Simulation summary

Ni at the Σ3 symmetric tilt boundary with (111) boundary plane and [1-10] tilt axis in fcc Rh, substitutional for Rh in the GB plane, 0.75 nm² per solute by r2SCAN (remark: this method missed its lab check) -> segregation energy from a substitutional site in bulk Rh (negative if bound) -0.04 eV